Calculated properties

Crystal; Symmetry; Case; Functional; Remark; Result
layered hexagonal ZnO alloyed with Be (25% of the cation sublattice), flat layers imposed; -; epitaxially strained to the (0001) plane of the wurtzite phase at -1% biaxial strain, single Zn36Be12O48 SQS; DFT (PBEsol); not checked against measurements; "a-axis lattice parameter 3.061 Å; lattice constant c 5.285 Å"
(101) surface of α-cristobalite SiO2 with 4.9 Q³ silanols/nm²; -; "band of the antisymmetric N-C stretch of CH3 bonded to N (mixed with the rock of CH3 bonded to N; 3 modes per cell) at the reacting site after the step Hf-O-H* + Zr(NMe2)4 → Hf-O-Zr(NMe2)3* + HNMe2 (earlier: HfCl4 binds at O-H and loses Cl as HCl, then H2O replaces the grafted group's Cl with OH, releasing HCl (three times)), in-plane cell area of 1.6 nm²"; r2SCAN+rVV10; "such values missed their lab check in r2SCAN+rVV10; the product may have lower forms"; "min. harmonic freq. in the band 1142 cm^-1; ω_harm (highest mode of the band) 1180 cm^-1"
thermal ALD of MoSi2 on Mo/Si-terminated tetragonal MoSi2(110) from Mo(N(CH3)2)4, then SiH4, then H2; -; doses: 10 Pa for 2 s then 100 Pa for 10 s then 100 Pa for 10 s, with 5 s purges; a mean-field microkinetic model on r2SCAN+rVV10//rev-vdW-DF2 (worse than guessing on published processes); "this model missed its lab check; growth from the precursor alone may be false; the model has no sink for the precursor's carbon, so any that stays limits growth; no growth of MoSi2, with solid Si3N4 favoured; that may be false, as this functional puts deposition too far uphill"; "net growth per cycle (GPC) of Mo at 100 °C 0.00 atoms/nm²; net growth per cycle (GPC) of Si at 100 °C 0.00 atoms/nm²; net growth per cycle (GPC) of Mo at 200 °C 0.020 atoms/nm²; net growth per cycle (GPC) of Si at 200 °C 0.041 atoms/nm²"
amorphous-phase In2O3; -; "In atom (bonded to 4 O; 3.78 Å from the defect) at interstitial H (charge -1; as H on metal; nearest metals In at 1.7 Å, In at 3.1 Å, In at 3.1 Å, In at 3.2 Å and In at 3.5 Å)"; HSE06 on r2SCAN geometries; "such values missed their lab check, which had only other elements; a learned potential made the glass; usually not the lowest form at this charge; includes a lasting rearrangement of the glass"; ¹¹⁵In quadrupole coupling C_Q (eQV_zz/h) 294 MHz
a-In–Ga–Zn–O with cation ratio In:Ga:Zn = 1:4:1; -; "O atom (bonded to 3 Ga and 1 Zn; 3.56 Å from the defect) at an O vacancy holding two H (charge +2; as one H on metal and a hydroxyl; the missing O was bonded to 3 Ga and 1 Zn; nearest metals Ga at 1.8 Å, Ga at 2.0 Å, Ga at 2.4 Å, Zn at 2.7 Å and Ga at 3.5 Å)"; HSE06 on r2SCAN geometries; "such values missed their lab check; a learned potential made the glass"; electric quadrupole coupling constant C_Q of the O-17 nucleus -2.70 MHz
(V_O + H) near the interface of amorphous SiO2 with overlying monoclinic HfO2(001); -; 5.9 Å from interface 1 in m-HfO2; hybrid DFT (HSE06); "one site in one model; a metastable level; includes a wider rearrangement of the stack; its depth differs with its charge; this method missed its lab check"; trap level Et(0/-1) above EV of monoclinic HfO2 5.08 eV
the reaction Ir(CO)* → Ir* + CO* on Si-terminated IrSi(011) (axes b < a < c) precovered with 15.3 Si per nm²; -; 1.57 nm² cell; harmonic transition-state theory on optB88-vdW//rev-vdW-DF2; "the same calculation in rev-vdW-DF2 missed its lab check on clean surfaces' barriers; the surface itself rearranges; an adsorbed state may be short-lived; the barrier may be far too high, as the path may not begin at the reactant's lowest pose; the layer is metastable; only an estimate, as no saddle converged"; log10 of the site-normalized backward rate constant in s⁻¹ at unit coverages, 300 °C 11.0
neutral aqueous hydrolysis of SiF3–OSi(OH)3 (a cluster mimicking SiO2) at the Si–O bond; -; etchant at 1 mol/L, no additional explicit waters, associative path; r2SCAN-D4/SMD//B3LYP-D4; "this method missed its lab check; the change with temperature is unreliable"; "log10 of the per-bond transition state theory rate in s⁻¹ at 80 °C in pure H2O -3.9; log10 of the per-bond transition state theory rate in s⁻¹ at 160 °C in pure H2O -1.7"
hexagonal La2O3; -; point defect H_i, charge -1, D3d symmetry, local vibrational mode: the 2nd highest of 3; DFT (r2SCAN); -; "weight in the mode's kinetic energy distribution (KED) of a single O at 2.56 Å from the defect H, 6th highest of 6 such atoms 0.03; vibration angle of the defect's H atom with respect to the c-axis 0 deg"
oxygen vacancy (V_O) close to the interface between amorphous HfO2 and amorphous Al2O3; -; depth in a-HfO2 = 0.9 Å, relative to interface 1; hybrid DFT (HSE06); "one site in one model; a metastable level; the defect moves or rebonds away from this site; a nearby site is lower; a lower state of another sort isn't counted; a lower structure may be missing; this method missed its lab check"; trap energy ET − EV for the +2/+1 transition, with respect to the a-HfO2 valence band 4.93 eV
monoclinic HfO2; P21/c; S on O's site next to W on Hf's site, charge -1, spin 3/2, on the O site with 3 Hf at a mean 2.08 Å, about C1 symmetry, nucleus: W with 5 O at 2.02 to 2.20 Å and 1 S at 2.29 Å, part of the defect and with the most spin; PBEsol on HSE06 geometries; "transition-metal guests' couplings missed their lab check; much of the isotropic part may be the PAW potential's error; the PAW potential made test molecules' isotropic parts too large; the orbital term is left out, and may be large; the isotropic part lacks core polarization"; isotropic hyperfine parameter a for ¹⁸³W -72.4 MHz
a free-standing (001) film of 6 cation layers cut from polar orthorhombic (Pca21) ZrO2; -; polar axis c, with 2 NH3 taken up on each face per 27 Å² cell, faces named by its polarization as cut; one-shot HSE06 on r2SCAN+rVV10 orbitals and geometries; "not checked against measurements; the film left that phase as it relaxed, and what it became depends on the search"; "slab energy in excess of the bulk crystal and free NH3 at 0 K, divided by the total area of both surfaces 0.518 J m⁻²; energy measured from the monoclinic (P21/c) bulk and a reservoir of free NH3 at 0 K 206.1 meV per cation"